Computed values

| formula | method | remark | result |
|---|---|---|---|
| Si/Si0.25Ge0.75 on Ge(110) | HSE06+SOC | - | CBO (second layer relative to the first layer) 0.415 eV; VBO (first layer relative to the second layer) -0.409 eV; calculated bandgap of the first layer 0.845 eV; calculated bandgap of the second layer 0.850 eV |
| GaAs0.0625Sb0.9375/Al0.875Ga0.125Sb on AlSb(110) | HSE06+SOC | - | CBO (second layer relative to the first layer) 0.732 eV; VBO (first layer relative to the second layer) 0.422 eV; calculated bandgap of the first layer 0.313 eV; calculated bandgap of the second layer 1.467 eV |
| junction between InAlAs (75% In) and InGaAs (87.5% In), (001) orientation, at the in-plane lattice constant of InP | HSE06+SOC | - | CBO (second layer relative to the first layer) -0.339 eV; VBO (first layer relative to the second layer) -0.170 eV; calculated bandgap of the first layer 0.878 eV; calculated bandgap of the second layer 0.369 eV |
| junction between KTaO3 and CaHfO3, (001) orientation, at the in-plane lattice constant of KTa0.5Sb0.5O3 | a dielectric-dependent hybrid+SOC | this method failed a lab check: barrier for electrons | CBO (second layer relative to the first layer) 2.714 eV |